First-principles data

Within r²SCAN+U, tetragonal SrCu2O2 (No. 141) (temperature: 600, carriers: electrons, doping: 19) is found to have an electron drift mobility along the second-best axis at T = 600 K from AMSET of 2 cm²/Vs, a POP share of the total electron scattering rate at 600 K (pure crystal) of 98 %, an intrinsic electron–polar-phonon scattering rate at 600 K of 433.4 per ps, an electron drift mobility μ computed using AMSET at a carrier density of 10¹⁹ cm⁻³ and 600 K of 4 cm²/Vs, an electrical conductivity σ calculated with AMSET for 10¹⁹ cm⁻³ electron doping at 600 K of 6 S/cm and an AMSET-calculated best-axis power factor (PF) at 600 K, maximized over electron concentration of 5.7 μW/(cm K²).

hexagonal CaIn2P2 (No. 194) (temperature: 600, carriers: electrons, doping: 19) was studied in DFT-r2SCAN, where its electron drift mobility along the second-best axis at T = 600 K from AMSET equals 59 cm²/Vs, its POP share of the total electron scattering rate at 600 K (pure crystal) equals 96 %, its intrinsic electron–polar-phonon scattering rate at 600 K equals 70.3 per ps, its electron drift mobility μ computed using AMSET at a carrier density of 10¹⁹ cm⁻³ and 600 K equals 55 cm²/Vs, its electrical conductivity σ calculated with AMSET for 10¹⁹ cm⁻³ electron doping at 600 K equals 88 S/cm and its AMSET-calculated best-axis power factor (PF) at 600 K, maximized over electron concentration equals 47.2 μW/(cm K²).

aragonite-type lanthanum orthoborate (temperature: 600, carriers: electrons, doping: 19) was studied in DFT-r2SCAN, where its electron drift mobility along the second-best axis at T = 600 K from AMSET equals 0.0 cm²/Vs, its POP share of the total electron scattering rate at 600 K (pure crystal) equals 83 %, its intrinsic electron–polar-phonon scattering rate at 600 K equals 1050.6 per ps, its electron drift mobility μ computed using AMSET at a carrier density of 10¹⁹ cm⁻³ and 600 K equals 0.0 cm²/Vs, its electrical conductivity σ calculated with AMSET for 10¹⁹ cm⁻³ electron doping at 600 K equals 0.00 S/cm and its AMSET-calculated best-axis power factor (PF) at 600 K, maximized over electron concentration equals 0.5 μW/(cm K²).

Cu2SiS3 (Cmc21) (temperature: 600, carriers: electrons, doping: 19) was studied in DFT-r2SCAN, where its electron drift mobility along the second-best axis at T = 600 K from AMSET equals 36 cm²/Vs, its POP share of the total electron scattering rate at 600 K (pure crystal) equals 83 %, its intrinsic electron–polar-phonon scattering rate at 600 K equals 51.8 per ps, its electron drift mobility μ computed using AMSET at a carrier density of 10¹⁹ cm⁻³ and 600 K equals 25 cm²/Vs, its electrical conductivity σ calculated with AMSET for 10¹⁹ cm⁻³ electron doping at 600 K equals 40 S/cm and its AMSET-calculated best-axis power factor (PF) at 600 K, maximized over electron concentration equals 24.2 μW/(cm K²).

Within DFT-r2SCAN, chalcostibite copper antimony disulphide (temperature: 600, carriers: electrons, doping: 19) is found to have an electron drift mobility along the second-best axis at T = 600 K from AMSET of 18 cm²/Vs, a POP share of the total electron scattering rate at 600 K (pure crystal) of 82 %, an intrinsic electron–polar-phonon scattering rate at 600 K of 131.0 per ps, an electron drift mobility μ computed using AMSET at a carrier density of 10¹⁹ cm⁻³ and 600 K of 15 cm²/Vs, an electrical conductivity σ calculated with AMSET for 10¹⁹ cm⁻³ electron doping at 600 K of 24 S/cm and an AMSET-calculated best-axis power factor (PF) at 600 K, maximized over electron concentration of 53.5 μW/(cm K²).